Relaxed structures from a DFT study of an As vacancy near the interface of Al2O3 on In0.5Ga0.5As(110)

They can include metastable forms and reference structures, such as a clean host or a free molecule. Learned potentials proposed many of the starting structures, and made any amorphous part.

A periodic cell (Al60As53Ga30H4In24O90, charge +3), relaxed in r2SCAN:
261
Lattice="11.849 0 0 0 12.4576 0 0.4713 -0.3127 30.4117" pbc="T T T"
As 1.643 4.109 0.137
As 1.673 8.193 0.239
As 7.354 8.276 0.166
As 1.615 12.39 0.325
As 7.829 4.165 0.427
Ga 3.118 6.118 0.478
Ga 9.081 1.919 0.622
Ga 8.9 6.477 0.646
Ga 8.928 10.052 0.709
Ga 2.747 2.056 0.8
Ga 2.747 10.281 0.815
As 7.737 12.296 0.805
H 8.542 12.318 2.089
In 0.21 4.112 2.338
In 0.265 8.203 2.442
In 6.067 8.188 2.447
In 6.129 4.145 2.471
In 0.152 12.327 2.497
As 10.483 2.013 2.629
As 4.463 2.095 2.553
As 4.436 6.146 2.588
As 10.432 6.189 2.556
As 4.408 10.231 2.631
As 10.431 10.221 2.646
In 5.846 12.371 2.679
Ga 3.049 2.011 4.588
Ga 9.004 1.975 4.638
As 1.685 4.083 4.56
As 7.662 4.067 4.611
Ga 3.114 6.114 4.65
Ga 9.038 6.142 4.622
As 1.725 8.184 4.64
As 7.628 8.198 4.587
As 1.721 12.357 4.626
Ga 3.059 10.262 4.699
Ga 8.99 10.267 4.656
As 7.604 12.359 4.671
As 4.487 1.976 6.626
In 11.934 4.047 6.636
As 10.359 1.957 6.724
In 6.088 4.071 6.71
As 4.447 6.105 6.727
As 10.338 6.121 6.739
In 0.105 8.188 6.698
In 6.051 8.175 6.681
As 4.455 10.262 6.745
As 10.333 10.27 6.744
In 11.944 12.334 6.676
In 6.058 12.323 6.778
Ga 2.815 1.965 8.358
Ga 8.975 1.942 8.781
As 1.663 4.047 8.788
Ga 3.107 6.094 8.795
Ga 8.965 6.063 8.822
As 1.73 8.179 8.777
As 7.627 8.165 8.788
Ga 3.122 10.244 8.823
Ga 8.953 10.268 8.804
As 1.699 12.313 8.803
As 7.586 3.981 8.856
As 7.587 12.36 8.905
As 4.515 5.881 10.81
In 5.998 8.131 10.842
In 11.951 8.15 10.831
As 10.352 10.244 10.839
As 4.548 10.41 10.841
In 11.927 -0.101 10.883
In 5.854 0.382 10.894
As 10.279 1.915 10.936
In 5.878 3.474 10.869
In 11.913 3.939 10.89
As 10.357 6.057 10.881
As 1.783 8.127 12.841
Ga 8.832 10.252 12.794
As 1.741 3.991 12.937
Ga 3.172 6.044 12.853
Ga 8.9 5.998 12.892
As 7.579 8.108 12.931
Ga 3.193 10.192 12.891
As 1.762 12.246 12.927
As 7.481 -0.118 12.961
As 7.511 3.933 12.961
Ga 8.918 1.895 13.061
Ga 2.856 1.899 13.451
In 11.833 8.101 14.761
As 10.255 10.174 14.758
As 10.315 5.981 14.931
In 11.891 12.189 14.938
As 10.456 1.872 15.043
As 4.39 6.042 14.986
As 4.458 10.154 15.024
In 12.008 3.985 15.081
In 6.042 8.072 15.064
In 6.051 3.991 15.153
In 6.082 12.24 15.242
As 4.472 1.91 15.278
Ga 2.589 6.327 16.657
Ga 2.734 9.931 16.777
Ga 8.992 10.068 16.883
As 7.954 3.709 17.047
As 1.066 8.168 17.047
As 1.673 12.222 16.981
Ga 2.788 1.98 17.1
Ga 9.045 5.921 17.07
As 7.926 12.278 17.131
As 7.603 7.96 17.194
As 1.501 4.178 17.323
Ga 9.723 1.759 17.443
H 3.495 9.517 18.18
H 7.168 3.84 18.332
O 3.564 6.683 18.251
O 10.381 10.028 18.263
O 10.892 2.888 18.502
O 3.412 1.493 18.926
O 9.984 5.573 18.866
O 10.467 0.563 18.978
O 5 4.144 19.12
Al 11.385 4.519 19.181
Al 11.018 11.405 19.176
Al 2.134 0.166 19.343
Al 3.842 5.402 19.409
Al 3.879 8.024 19.383
Al 7.082 8.519 19.637
O 5.28 9.138 19.55
O 8.093 9.958 19.649
Al 9.787 9.165 19.726
O 0.808 11.24 19.771
O 8.803 7.732 19.865
Al 11.196 1.887 20.011
Al 4.038 2.772 19.994
O 6.31 11.688 19.99
O 2.805 4.184 20.218
O 3.252 11.297 20.19
O 1.126 1.408 20.284
Al 9.008 6.097 20.265
O 2.291 8.403 20.281
Al 4.936 10.691 20.347
O 5.952 2.373 20.417
Al 6.259 4.094 20.387
O 0.687 5.725 20.384
O 4.568 6.679 20.42
O 7.361 5.461 20.505
Al 1.923 10.136 20.533
O 11.317 8.608 20.65
O 10.108 10.82 20.738
Al 6.339 0.753 20.785
O 10.936 3.65 20.781
Al 8.151 11.261 20.771
Al 0.804 7.438 20.87
O 8.079 0.596 21.09
O 6.755 8.02 21.398
Al 1.687 4.675 21.5
Al 5.917 6.429 21.568
O 10.681 1.217 21.679
O 3.565 2.212 21.668
Al 1.879 1.845 21.816
O 5.422 4.611 21.87
O 9.835 5.994 21.875
Al 11.217 10.014 21.969
O 5.243 0.451 22.069
O 5.024 10.247 22.096
Al 9.027 1.467 22.245
O 1.227 10.013 22.15
Al 10.201 4.266 22.274
O 7.786 10.557 22.389
O 1.156 3.264 22.523
O 8.746 3.197 22.621
Al 6.494 9.311 22.562
O 2.647 5.508 22.709
O 0.586 7.117 22.683
O 1.436 0.553 22.967
Al 4.829 2.019 23.003
Al 10.648 7.21 23.005
Al 11.487 0.472 23.067
O 5.193 6.683 23.144
O 10.444 8.939 23.162
Al 4.77 11.65 23.247
Al 4.352 5.1 23.34
O 11.057 11.292 23.295
O 8.955 0.49 23.717
O 11.145 4.45 23.734
Al 1.98 9.714 23.723
O 2.901 8.234 23.832
O 6.458 2.005 23.886
Al 1.979 6.676 23.913
O 4.291 3.475 24.033
Al 7.969 11.443 23.968
Al 7.59 3.349 24.127
O 3.236 10.931 24.137
O 4.1 0.781 24.157
O 6.158 8.799 24.189
O 6.266 11.731 24.194
Al 0.478 3.06 24.311
O 11.193 1.622 24.363
Al 4.542 7.717 24.402
Al 2.361 0.633 24.496
O 10.145 6.78 24.63
Al 10.728 10.086 24.598
O 6.897 4.799 24.66
O 3.63 6.082 24.912
O 0.707 9.733 24.914
O 2.077 2.305 24.964
O 8.875 10.315 24.958
Al 9.519 1.335 25.235
Al 6.002 0.702 25.291
Al 11.248 5.4 25.274
O 8.825 2.972 25.356
O 0.925 6.457 25.392
Al 3.713 2.866 25.581
O 12.098 3.9 25.871
Al 6.57 8.569 25.906
O 2.083 -0.142 26.043
O 7.728 0.507 25.962
Al 3.346 11.073 25.969
O 7.536 7.068 26.07
O 4.833 8.246 26.125
Al 9.285 7.092 26.161
O 5.016 1.858 26.347
Al 6.855 5.372 26.293
O 4.943 11.541 26.325
O 10.785 10.372 26.378
Al 3.801 5.676 26.649
O 3.008 4.054 26.745
O 10.213 5.711 26.771
O 2.533 9.769 26.829
Al 0.667 10 26.771
Al 8.993 10.155 26.791
O 10.102 1.469 26.884
O 7.145 9.88 26.936
O 5.388 5.507 27.106
Al 1.2 6.875 27.142
Al 8.994 3.108 27.159
Al 1.338 3.728 27.258
O 9.46 8.426 27.297
O 2.915 7.025 27.444
O 7.743 4.368 27.486
Al 3.753 8.625 27.515
O 12.17 8.332 27.604
Al 7.926 0.391 27.73
Al 5.766 10.791 27.709
Al 1.772 0.384 27.796
O 0.956 2.031 27.818
O 0.761 5.329 27.961
O 0.512 11.524 27.962
O 9.088 11.521 27.99
Al 4.962 1.27 28.097
Al 11.098 1.912 28.245
O 6.289 -0.063 28.315
O 3.386 0.628 28.302
O 8.045 2.044 28.269
O 10.412 3.56 28.326
Al 10.873 5.261 28.354
O 4.74 9.64 28.501
Al 10.676 8.301 28.624
Al 6.951 3.375 28.842
Al 10.737 11.53 28.786
O 5.428 2.632 29.04
O 10.524 6.652 29.37
O 10.707 0.764 29.515
O 10.595 9.859 29.505
H 4.656 5.853 29.747

A periodic cell (Al60As53Ga30H4In24O90, charge +3), relaxed in r2SCAN:
261
Lattice="11.849 0 0 0 12.4576 0 0.4713 -0.3127 30.4117" pbc="T T T"
As 1.671 4.141 0.078
As 1.639 8.216 0.137
As 7.343 8.263 0.146
As 1.65 12.43 0.262
As 7.828 4.147 0.404
Ga 3.113 6.192 0.43
Ga 9.072 1.901 0.604
Ga 8.886 6.463 0.625
Ga 2.799 2.101 0.723
Ga 8.922 10.026 0.695
Ga 2.77 10.287 0.692
As 7.741 12.279 0.777
H 8.559 12.299 2.052
In 0.227 4.128 2.267
In 6.139 4.17 2.44
In 0.284 8.218 2.369
In 6.062 8.211 2.42
In 0.177 12.346 2.421
As 4.487 2.117 2.506
As 4.453 6.159 2.535
As 10.453 6.199 2.51
As 4.418 10.256 2.531
As 10.507 2.025 2.585
As 10.459 10.235 2.598
In 5.854 12.391 2.626
Ga 3.065 2.051 4.513
As 1.71 4.119 4.501
As 7.666 8.235 4.532
Ga 9.029 2.012 4.584
As 7.7 4.102 4.567
Ga 3.137 6.154 4.581
Ga 9.067 6.185 4.568
As 1.762 8.215 4.555
Ga 3.084 10.3 4.59
Ga 9.018 10.307 4.595
As 1.749 12.392 4.557
As 7.631 12.396 4.608
As 4.508 2.026 6.572
In 0.122 4.099 6.573
In 6.084 4.134 6.616
In 0.166 8.241 6.609
In 6.119 8.23 6.629
As 4.493 10.291 6.635
In 0.133 12.386 6.603
As 10.397 2.007 6.673
As 4.487 6.179 6.662
As 10.403 6.182 6.672
As 10.399 10.307 6.66
In 6.062 12.365 6.68
Ga 2.799 2.028 8.248
As 1.732 -0.085 8.746
As 7.71 -0.043 8.73
As 1.705 4.122 8.739
As 7.718 4.079 8.698
Ga 3.121 6.183 8.68
As 1.736 8.245 8.728
As 7.689 8.24 8.747
Ga 3.133 10.296 8.657
Ga 9.084 10.302 8.734
Ga 9.098 2.017 8.77
Ga 9.094 6.191 8.762
As 4.434 6.13 10.798
In 6.086 8.22 10.824
In 0.171 8.253 10.835
As 4.457 10.324 10.761
As 10.408 10.336 10.82
In 11.996 -0.023 10.853
As 10.379 2.022 10.887
In 11.998 4.059 10.871
In 6.409 4.468 10.876
As 10.425 6.161 10.875
In 6.37 12.054 10.893
Ga 8.974 10.329 12.843
As 1.794 -0.106 12.918
As 1.802 4.086 12.935
Ga 3.173 6.174 12.93
As 1.797 8.246 12.888
As 7.642 8.224 12.934
Ga 3.216 10.297 12.897
Ga 9.054 2.027 12.992
Ga 9.067 6.19 12.97
As 7.629 0.006 13.082
As 7.662 4.096 13.089
Ga 2.858 1.988 13.544
In 11.866 -0.129 14.912
In 11.989 8.319 14.936
As 10.29 10.273 14.862
As 4.604 10.365 14.889
As 10.471 2.031 15.016
As 4.412 6.186 15.023
As 10.461 6.177 15.014
In 12.045 4.093 15.071
In 6.069 8.212 15.062
In 6.031 4.129 15.215
As 4.501 2.014 15.328
In 6.227 -0.051 15.378
Ga 2.62 6.463 16.732
Ga 3.037 10.324 16.755
As 1.635 -0.077 16.935
Ga 8.927 10.249 16.948
As 7.962 3.818 17.013
Ga 2.772 2.068 17.139
Ga 9.043 6.015 17.061
As 1.393 8.507 17.148
As 7.599 8.06 17.186
As 1.494 4.282 17.333
Ga 9.674 1.705 17.409
As 7.828 -0.038 17.454
H 4.033 10.452 17.965
H 7.149 4.024 18.272
O 10.328 9.996 18.292
O 3.584 6.633 18.359
O 10.863 2.84 18.482
O 3.385 1.453 18.937
O 9.972 5.554 18.87
O 10.478 0.51 19.005
O 4.992 4.059 19.165
Al 11.348 4.466 19.167
Al 10.965 11.351 19.229
Al 2.092 0.126 19.332
Al 3.814 5.285 19.448
Al 3.857 7.844 19.616
Al 7.027 8.446 19.65
O 5.157 9.025 19.584
Al 9.732 9.1 19.735
O 8.042 9.875 19.688
O 0.78 11.185 19.732
O 8.746 7.658 19.869
Al 11.17 1.836 20.008
Al 4.024 2.684 20.036
O 6.254 11.563 20.078
O 2.77 4.088 20.243
O 3.183 11.258 20.244
O 1.099 1.357 20.298
Al 8.986 6.029 20.278
O 2.271 8.351 20.348
O 5.922 2.284 20.442
Al 6.245 4 20.441
O 0.676 5.672 20.408
Al 4.847 10.608 20.359
O 7.343 5.377 20.55
O 4.525 6.505 20.555
Al 1.86 10.094 20.551
O 11.273 8.54 20.661
Al 6.294 0.661 20.803
O 10.902 3.6 20.772
O 10.062 10.752 20.767
Al 8.076 11.187 20.793
Al 0.76 7.377 20.909
O 8.032 0.516 21.117
O 6.693 7.943 21.412
Al 1.655 4.605 21.521
Al 5.936 6.316 21.646
O 10.65 1.167 21.693
O 3.531 2.147 21.706
Al 1.844 1.778 21.835
O 5.438 4.497 21.945
O 9.809 5.929 21.889
Al 11.158 9.947 21.995
O 5.197 0.388 22.096
O 4.956 10.165 22.118
O 1.165 9.957 22.164
Al 8.991 1.396 22.252
Al 10.174 4.195 22.281
O 7.741 10.475 22.415
O 1.116 3.197 22.54
O 8.713 3.129 22.623
Al 6.438 9.245 22.579
O 2.618 5.438 22.73
O 0.549 7.058 22.711
O 1.397 0.486 22.984
Al 4.797 1.955 23.033
Al 10.609 7.141 23.028
Al 11.448 0.408 23.081
O 5.185 6.594 23.204
O 10.397 8.869 23.184
O 11.009 11.229 23.315
Al 4.726 11.582 23.263
Al 4.318 5.023 23.379
O 8.918 0.421 23.727
O 11.108 4.381 23.748
Al 1.938 9.652 23.733
O 2.867 8.171 23.841
O 6.427 1.94 23.904
Al 1.947 6.609 23.934
Al 7.929 11.375 23.983
Al 7.559 3.284 24.132
O 4.254 3.405 24.072
O 4.069 0.719 24.194
O 6.108 8.736 24.209
O 3.186 10.875 24.152
O 6.225 11.662 24.208
Al 0.443 2.99 24.331
O 11.156 1.554 24.381
Al 4.504 7.651 24.431
Al 2.323 0.561 24.516
O 10.103 6.708 24.645
Al 10.685 10.023 24.617
O 6.883 4.741 24.665
O 3.58 6.021 24.934
O 0.666 9.668 24.924
O 2.04 2.235 24.982
O 8.832 10.246 24.976
Al 9.481 1.266 25.243
Al 5.968 0.638 25.301
Al 11.209 5.33 25.289
O 8.792 2.905 25.363
O 0.884 6.391 25.402
Al 3.675 2.786 25.611
O 12.063 3.834 25.889
Al 6.53 8.509 25.925
O 7.695 0.438 25.971
Al 3.307 11.013 25.987
O 2.041 -0.209 26.064
O 7.495 7.008 26.084
Al 9.244 7.027 26.173
O 4.795 8.184 26.157
Al 6.822 5.309 26.296
O 4.909 11.47 26.34
O 5.009 1.805 26.366
O 10.746 10.318 26.392
Al 3.762 5.606 26.668
O 2.974 3.984 26.765
O 10.166 5.641 26.78
O 2.497 9.704 26.842
Al 0.632 9.944 26.779
Al 8.953 10.092 26.806
O 10.059 1.399 26.894
O 7.105 9.815 26.96
O 5.353 5.427 27.107
Al 1.163 6.816 27.149
Al 8.958 3.047 27.164
Al 1.305 3.669 27.282
O 9.423 8.364 27.304
O 7.708 4.307 27.491
O 2.879 6.958 27.455
Al 3.709 8.564 27.547
O 12.13 8.273 27.591
Al 7.897 0.332 27.738
Al 5.729 10.731 27.728
Al 1.743 0.319 27.831
O 0.927 1.97 27.832
O 0.719 5.275 27.965
O 0.48 11.458 27.97
O 9.051 11.46 28
Al 4.952 1.214 28.106
Al 11.07 1.851 28.24
O 6.262 -0.125 28.329
O 3.373 0.584 28.275
O 8.002 1.987 28.275
O 10.379 3.495 28.329
Al 10.835 5.199 28.359
O 4.689 9.595 28.536
Al 10.649 8.247 28.621
Al 10.706 11.476 28.778
Al 6.916 3.324 28.851
O 5.399 2.567 29.08
O 10.498 6.599 29.367
O 10.685 0.709 29.512
O 10.575 9.807 29.496
H 4.686 5.894 29.73

A periodic cell (Al60As53Ga30H4In24O90, charge -4, net moment 1 μB), relaxed in r2SCAN:
261
Lattice="11.849 0 0 0 12.4576 0 0.4713 -0.3127 30.4117" pbc="T T T"
As 1.629 4.22 0.173
As 1.617 8.361 0.18
As 7.324 8.425 0.167
As 1.649 0.111 0.285
As 7.595 4.404 0.465
Ga 3.059 6.304 0.512
As 7.822 0.063 0.719
Ga 9.114 2.374 0.662
Ga 8.805 6.582 0.662
Ga 8.884 10.199 0.699
Ga 2.73 10.421 0.843
Ga 2.799 2.214 0.862
H 8.727 0.176 1.927
In 0.208 4.253 2.415
In 0.232 8.349 2.439
In 0.105 0.068 2.451
As 10.389 6.321 2.534
In 6.025 8.332 2.471
In 5.965 0.036 2.611
As 4.477 2.182 2.596
In 6.009 4.318 2.582
As 4.352 6.322 2.626
As 4.406 10.41 2.617
As 10.414 10.378 2.606
As 10.442 2.203 2.725
As 1.679 0.06 4.585
As 1.69 4.237 4.608
As 7.633 4.223 4.642
As 7.604 8.344 4.587
As 1.692 8.372 4.632
As 7.604 0.048 4.68
Ga 8.992 2.135 4.733
Ga 3.06 2.151 4.657
Ga 3.071 6.301 4.72
Ga 9.023 6.292 4.653
Ga 3.057 10.448 4.715
Ga 8.976 10.422 4.652
In 11.901 0.025 6.667
As 4.429 2.095 6.679
As 10.39 6.272 6.724
In 6.022 8.359 6.717
In 11.934 8.384 6.721
As 10.277 10.433 6.736
As 10.344 2.121 6.784
In 0.144 4.166 6.756
In 6.034 4.178 6.759
As 4.435 6.265 6.759
As 4.434 10.45 6.751
In 6.093 0.061 6.851
As 1.627 -0.028 8.732
Ga 8.921 2.061 8.83
As 1.791 4.054 8.816
As 7.666 4.219 8.813
Ga 3.053 6.2 8.831
Ga 8.992 6.289 8.796
As 1.7 8.308 8.792
As 7.624 8.383 8.798
Ga 8.856 10.569 8.809
Ga 3.228 1.899 8.871
Ga 3.059 10.406 8.853
As 7.41 0.126 9.103
As 4.524 6.174 10.814
In 5.93 8.446 10.831
As 10.282 10.433 10.84
As 4.544 10.742 10.787
In 11.936 0.028 10.867
In 4.905 1.319 10.929
As 10.324 2.109 10.901
In 6.04 3.91 10.888
In 12.005 4.119 10.884
As 10.384 6.225 10.881
In 11.914 8.358 10.858
As 7.325 0.161 12.775
Ga 3.089 6.169 12.804
Ga 3.146 10.38 12.766
Ga 8.75 10.554 12.803
As 1.873 4.005 12.902
Ga 8.986 6.267 12.946
As 1.758 8.289 12.874
As 7.576 8.329 12.909
As 1.671 -0.095 12.98
Ga 3.288 1.828 13.011
Ga 8.889 2.056 12.951
As 7.62 4.217 13.021
As 10.161 10.307 14.819
As 4.569 10.466 14.836
In 11.77 -0.122 14.883
As 10.449 2.093 14.912
In 11.964 8.417 14.924
In 0.253 4.105 14.953
As 4.336 6.198 14.953
As 10.497 6.22 14.97
In 5.96 8.266 14.984
In 5.941 4.102 15.059
In 6.331 0.041 15.22
As 4.451 1.98 15.262
Ga 2.592 6.482 16.669
Ga 3.079 10.383 16.733
As 1.565 -0.085 16.949
As 7.877 3.894 16.95
Ga 9.033 6.054 16.927
Ga 8.914 10.275 16.921
Ga 2.804 2.014 17.051
As 7.554 8.059 17.139
Ga 9.492 1.876 17.151
As 1.424 8.552 17.156
As 1.479 4.255 17.327
As 7.833 0.016 17.448
H 4.049 10.554 17.995
H 7.247 3.998 18.333
O 3.58 6.585 18.314
O 10.337 9.914 18.289
O 10.758 2.7 18.427
O 9.981 5.468 18.854
O 3.414 1.365 18.956
Al 11.3 4.311 19.002
O 4.975 3.991 19.131
O 10.435 0.366 19.17
Al 11.005 11.258 19.206
Al 2.107 0.079 19.294
Al 3.759 5.199 19.358
Al 3.869 7.77 19.572
Al 7.05 8.367 19.583
O 5.161 8.954 19.562
Al 9.75 9.027 19.721
O 8.054 9.797 19.681
O 0.802 11.096 19.759
O 8.775 7.587 19.886
Al 11.153 1.732 19.958
Al 4.037 2.609 20.014
O 6.285 11.493 20.06
O 2.789 3.995 20.248
Al 9.019 5.95 20.242
O 1.102 1.292 20.286
Al 4.862 10.549 20.292
O 3.207 11.218 20.28
O 5.954 2.233 20.418
Al 6.253 3.95 20.364
O 2.328 8.299 20.38
O 7.357 5.322 20.541
O 0.774 5.662 20.461
O 4.517 6.407 20.506
Al 1.908 10.037 20.55
Al 6.334 0.604 20.743
O 10.959 3.535 20.705
O 11.304 8.455 20.682
Al 8.13 11.128 20.75
O 10.073 10.636 20.781
Al 0.824 7.335 20.925
O 8.055 0.446 21.137
O 6.689 7.872 21.368
Al 1.679 4.541 21.501
Al 5.937 6.242 21.584
O 10.686 1.159 21.741
O 3.559 2.078 21.707
Al 1.864 1.713 21.804
O 5.455 4.417 21.906
O 9.848 5.852 21.87
Al 11.195 9.868 21.977
O 5.266 0.345 22.072
O 4.993 10.118 22.083
Al 10.242 4.116 22.226
O 1.206 9.883 22.168
Al 9.021 1.336 22.252
O 7.778 10.398 22.382
O 1.144 3.127 22.534
Al 6.462 9.182 22.52
O 8.759 3.074 22.607
O 2.643 5.351 22.738
O 0.592 7.022 22.742
O 1.426 0.427 22.974
Al 4.846 1.894 23.008
Al 10.648 7.075 22.997
Al 11.478 0.351 23.088
O 5.214 6.51 23.165
O 10.43 8.802 23.187
Al 4.778 11.533 23.227
Al 4.346 4.941 23.336
O 11.055 11.164 23.304
O 8.959 0.36 23.733
O 11.139 4.299 23.727
Al 1.998 9.583 23.723
O 2.919 8.096 23.825
O 6.477 1.886 23.894
Al 1.983 6.538 23.924
Al 7.983 11.3 23.927
Al 7.618 3.224 24.113
O 4.306 3.34 24.065
O 3.241 10.81 24.133
O 4.108 0.652 24.158
O 6.149 8.663 24.16
O 6.29 11.615 24.173
Al 0.482 2.912 24.319
O 11.201 1.468 24.419
Al 4.549 7.561 24.4
Al 2.362 0.495 24.499
O 6.941 4.684 24.636
O 10.143 6.627 24.616
Al 10.739 9.96 24.604
O 3.622 5.944 24.917
O 0.707 9.572 24.896
O 8.891 10.197 24.946
O 2.087 2.172 24.955
Al 6.028 0.57 25.296
Al 9.503 1.198 25.272
Al 11.252 5.253 25.269
O 8.84 2.852 25.355
O 0.93 6.312 25.393
Al 3.71 2.715 25.597
O 12.114 3.768 25.867
Al 6.577 8.433 25.876
O 7.743 0.411 25.987
O 7.544 6.936 26.047
Al 3.359 10.982 25.986
O 2.074 12.187 26.04
Al 9.295 6.95 26.148
O 4.864 8.058 26.12
O 5.048 1.74 26.335
Al 6.871 5.238 26.27
O 4.986 11.414 26.277
O 10.808 10.256 26.382
Al 3.797 5.522 26.65
O 2.586 9.589 26.74
Al 0.718 9.821 26.741
O 2.996 3.909 26.754
O 10.222 5.579 26.762
Al 8.991 10.023 26.77
O 10.066 1.36 26.93
O 7.153 9.743 26.891
O 5.393 5.329 27.068
Al 1.205 6.726 27.142
Al 9.008 2.989 27.175
Al 1.32 3.579 27.29
O 9.47 8.299 27.252
O 2.924 6.879 27.434
O 7.766 4.27 27.466
Al 3.776 8.479 27.503
O 12.164 8.178 27.554
Al 5.801 10.682 27.675
Al 7.985 0.3 27.769
O 0.958 1.893 27.832
Al 1.771 0.211 27.923
O 0.659 11.216 27.929
O 9.092 11.375 27.938
O 0.748 5.203 27.954
Al 4.997 1.149 28.087
O 3.452 0.433 28.18
O 6.321 -0.179 28.291
Al 11.09 1.751 28.341
O 8.021 1.971 28.292
O 10.43 3.444 28.301
Al 10.861 5.143 28.371
O 4.77 9.528 28.434
Al 10.677 8.178 28.61
Al 10.823 11.303 28.636
Al 6.936 3.319 28.857
O 5.419 2.538 29.006
O 10.495 6.552 29.339
O 10.964 0.398 29.361
O 10.591 9.721 29.452
H 4.608 5.995 29.775
